We ran r²SCAN on heavily O-doped AlN (P6₃mc) at a doping level of 6.7×10²⁰ cm⁻³ (1.39% of N replaced) (periodic dopants in charge state q = 0, undoped lattice parameters from r2SCAN, w/o SOC) (remark: not checked against measurements) and found that its EF relative to the CB edge (undoped host, rigid bands, equal number of added electrons) is 0.737 eV and its electronic density of states at EF from the undoped band structure, rigidly filled with the same number of conduction electrons is 2.3e+21 per eV per cm³. When SnO2 (P42/mnm) with I on 2.08% of the O sites (1.1×10²¹ cm⁻³) (periodic array of neutral dopants, at the undoped r2SCAN lattice, site symmetry m, no spin-orbit coupling) is calculated with TASK on r2SCAN geometries (remark: not checked against measurements; another form is close in energy, and other methods may prefer it), the EF − EC (undoped host with the same number of electrons in jellium) is 1.215 eV. When InSb (F-43m) with Sn on 3.12% of the In sites (4.5×10²⁰ cm⁻³) (periodic array of neutral dopants, at the undoped r2SCAN+rVV10 lattice, no spin-orbit coupling) is calculated with LAK on r2SCAN geometries (remark: not checked against measurements; the Fermi level is uncertain; the sampled k-points may miss some valleys), the Fermi level relative to the conduction band minimum is 0.896 eV. When I-doped wurtzite CdSe (P6₃mc) with 6.25% of the Se sites replaced by I (1.1×10²¹ cm⁻³) (neutral dopants in a periodic supercell, lattice constants fixed at the undoped r2SCAN+rVV10 values, without SOC) is calculated with LAK on r2SCAN geometries (remark: not checked against measurements), the Fermi level relative to the conduction band minimum is 1.390 eV.